| Compound | Case | Functional | Remark | Minimum energy thermochemically required for the reaction at 0 K [eV] |
|---|---|---|---|---|
| dissociative (e,2e) ionization of gas-phase Mo(CO)₂(NH₃) to CO⁺ and neutral Mo(CO)(NH₃) | - | B2GP-PLYP-D3(BJ)//ωB97X-D3(BJ) | not checked against measurements; a ground state's spin is unsure | 16.47 |
| reaction TaH$_2$F$_3$(g) + e⁻ → TaH$_2$F$_2$(g) + F⁻(g) | - | PBE0-D3(BJ)//ωB97X-D3(BJ) | not checked against measurements | 2.46 |
| the gas-phase dissociative ionization e⁻ + SiMe3Br → SiMe3⁺ + Br + 2 e⁻ | - | CCSD(T)//ωB97X-D3(BJ) | not checked against measurements | 10.56 |
| the gas-phase dissociative electron attachment e⁻ + SiFClBr → SiClBr + F⁻ | - | ωB97M-V//ωB97X-D3(BJ) | not checked against measurements | 1.15 |
| gas-phase dissociative electron attachment e⁻ + Ti(NEtMe) → Ti⁻ + NEtMe | - | ωB97M-V//ωB97X-D3(BJ) | not checked against measurements; a ground state's spin is unsure | 2.60 |
| gas-phase electron-impact dissociative ionization AsO$_2$H + e⁻ → O⁺ + As(O)H + 2e⁻ | - | CCSD(T)//ωB97X-D3(BJ) | not checked against measurements | 17.17 |
| electron-impact ion-pair formation from gas-phase CO(OH)$_2$ giving H⁺ and HOCO$_2$⁻ | parent molecule: carbonic acid | PBE0-D3(BJ)//ωB97X-D3(BJ) | not checked against measurements | 14.66 |
| gas-phase dissociative ionization e⁻ + BMeCl2 → BCl2 + CH3⁺ + 2 e⁻ | - | ωB97M-V//ωB97X-D3(BJ) | not checked against measurements | 14.35 |
| dissociative (e,2e) reaction of gas-phase IrI(CO)₃ leading to neutral Ir(CO)₃ and the I⁺ ion | - | ωB97M-V//ωB97X-D3(BJ) | not checked against measurements; includes a large, rough spin-orbit shift | 13.29 |
| gas-phase dissociative electron attachment e⁻ + Bi(OtBu)3 → Bi(OtBu)2 + OtBu⁻ | - | B2GP-PLYP-D3(BJ)//ωB97X-D3(BJ) | not checked against measurements | 1.11 |
| reaction SiHBrI$_2$(g) + e⁻ → SiBrI$_2$(g) + H⁻(g) | - | PBE0-D3(BJ)//ωB97X-D3(BJ) | not checked against measurements | 2.80 |
| gas-phase dissociative electron attachment e⁻ + Se(iPr)2 → Se(iPr) + iPr⁻ | - | CCSD(T)//ωB97X-D3(BJ) | not checked against measurements | 2.83 |
| dissociative electron capture by SO yielding S⁻ + O in the gas phase | - | B2GP-PLYP-D3(BJ)//ωB97X-D3(BJ) | not checked against measurements | 3.28 |
| dissociative ionization of gas-phase ZrCl$_3$I by electron impact to give ZrCl$_3$⁺ + I + 2e⁻ | - | PBE0-D3(BJ)//ωB97X-D3(BJ) | not checked against measurements | 11.22 |
| polar dissociation of an isolated Ru(CO)$_2$(NH$_3$) molecule to Ru(CO)$_2$⁻ and NH$_3$⁺ by electron impact | - | B2GP-PLYP-D3(BJ)//ωB97X-D3(BJ) | not checked against measurements | 10.22 |
| reaction ZrCl$_3$(g) + e⁻ → ZrCl$_2$(g) + Cl⁻(g) | - | B2GP-PLYP-D3(BJ)//ωB97X-D3(BJ) | not checked against measurements | 1.78 |
| the gas-phase dissociative ionization e⁻ + InMe(NCO) → InMe + NCO⁺ + 2 e⁻ | - | ωB97M-V//ωB97X-D3(BJ) | not checked against measurements | 14.24 |
| gas-phase electron-impact dissociative ionization SrH$_2$ + e⁻ → H⁺ + SrH + 2e⁻ | - | B2GP-PLYP-D3(BJ)//ωB97X-D3(BJ) | not checked against measurements | 15.83 |
| gas-phase dissociative ionization e⁻ + Al(iBu) → Al + iBu⁺ (rearranged) + 2 e⁻ | - | ωB97M-V//ωB97X-D3(BJ) | not checked against measurements | 9.22 |
| the gas-phase dissociative electron attachment e⁻ + AlFI → AlI + F⁻ | - | PBE0-D3(BJ)//ωB97X-D3(BJ) | not checked against measurements | 1.45 |
| the gas-phase dissociative electron attachment e⁻ + P(NMe2)2 → P(NMe2)⁻ + NMe2 | - | CCSD(T)//ωB97X-D3(BJ) | not checked against measurements | 2.12 |
| Zn(CF$_3$)⁺ + CF$_3$⁻ channel in the electron-impact ion-pair dissociation of gas-phase Zn(CF$_3$)$_2$ | - | PBE0-D3(BJ)//ωB97X-D3(BJ) | not checked against measurements | 9.52 |
| gas-phase dissociative ionization e⁻ + BCl3(PMe3) → BCl2(PMe3) + Cl⁺ + 2 e⁻ | - | r2SCAN-D4//ωB97X-D3(BJ) | not checked against measurements | 17.51 |
| dissociative ionization of gas-phase CClBrI$_2$ by electron impact to give CBrI$_2$⁺ + Cl + 2e⁻ | - | B2GP-PLYP-D3(BJ)//ωB97X-D3(BJ) | this method's mean absolute error is over its lab check's limit | 10.26 |
| gas-phase dissociative ionization e⁻ + BMe2(OH2) → BMe(OH2)⁺ + CH3 + 2 e⁻ | - | r2SCAN-D4//ωB97X-D3(BJ) | not checked against measurements | 9.46 |
| electron-impact ion-pair formation from gas-phase RuO$_2$I$_2$ giving RuOI$_2$⁺ and O⁻ | - | CCSD(T)//ωB97X-D3(BJ) | not checked against measurements; some of this molecule's thresholds have a large triples correction | 11.65 |
| the gas-phase dissociative electron attachment e⁻ + NEt → CH3CHN + H⁻ | parent molecule: ethylnitrene | r2SCAN-D4//ωB97X-D3(BJ) | not checked against measurements | 0.64 |
| gas-phase dissociative electron attachment e⁻ + SnH3(OMe) → SnH3 + OCH3⁻ | - | ωB97M-V//ωB97X-D3(BJ) | not checked against measurements | 1.75 |
| gas-phase electron-impact dissociative ionization CHF$_2$Cl + e⁻ → Cl⁺ + CHF$_2$ + 2e⁻ | - | ωB97M-V//ωB97X-D3(BJ) | - | 16.70 |
| the gas-phase ion-pair formation e⁻ + GeH3(vinyl) → GeH2(vinyl)⁺ + H⁻ + e⁻ | - | B2GP-PLYP-D3(BJ)//ωB97X-D3(BJ) | not checked against measurements | 10.00 |
| the gas-phase ion-pair formation e⁻ + NiF(OH) → NiF⁺ + OH⁻ + e⁻ | - | CCSD(T)//ωB97X-D3(BJ) | not checked against measurements | 11.67 |
| electron-impact ion-pair formation from gas-phase GeClBr$_2$ giving GeBr$_2$⁺ and Cl⁻ | - | B2GP-PLYP-D3(BJ)//ωB97X-D3(BJ) | not checked against measurements | 8.08 |